Computed values

At the r2SCAN level, Ni2B (I4/mcm) (at 600 K) shows a phonon frequency below which 50% of the heat is carried of 124 cm⁻¹ and a phonon frequency below which 90% of the heat is carried of 258 cm⁻¹.
At the r2SCAN level, double perovskite Ba2YOsO6 (at 300 K) shows a phonon frequency below which 50% of the heat is carried of 81 cm⁻¹ and a phonon frequency below which 90% of the heat is carried of 215 cm⁻¹.
According to r²SCAN+rVV10 and r²SCAN, BaCaZnSb2 (Cmc21) has a ν of the strongest IR band of 156 cm⁻¹, an intensity of the strongest IR band of 265 km/mol, a total integrated IR intensity of 1111 km/mol and a highest longitudinal-optic (LO) polar mode frequency of 233 cm⁻¹.
According to r²SCAN+rVV10, InGeTe3 (P-31m) (at 300 K) has a phonon frequency below which 50% of the heat is carried of 29 cm⁻¹ and a phonon frequency below which 90% of the heat is carried of 57 cm⁻¹.
At the r2SCAN level, Ag2Te2O7 (Imma) (remark: has imaginary modes) shows a most negative phonon frequency of -52 cm⁻¹.
At the HSE06 + SOC level, electrons in La2MgPtO6 (R-3) shows a Seebeck coefficient (1e+18 cm⁻³ doping, 300 K) of -644 uV/K, a Seebeck coefficient (1e+19 cm⁻³ doping, 300 K) of -446 uV/K, a Seebeck coefficient (1e+20 cm⁻³ doping, 300 K) of -253 uV/K and a Seebeck coefficient (1e+21 cm⁻³ doping, 300 K) of -92 uV/K.
At the r²SCAN+rVV10 level, GeSb (C2/m) shows a largest phonon frequency in the Brillouin zone of 278 cm⁻¹, a first moment of the normalized phonon density of states of 145 cm⁻¹, a Debye temperature from the mean lattice vibrational frequency of 278 K, a largest frequency gap in the phonon band structure of 23 cm⁻¹, a zero-point energy (ZPE) of 27.0 meV/atom and a c_V(298 K) of 0.244 J g⁻¹ K⁻¹.
According to r2SCAN, SrSeO3 (P21/c) has a Fröhlich α (holes) of 10.2 and an average longitudinal optical (LO) phonon energy of 44 meV.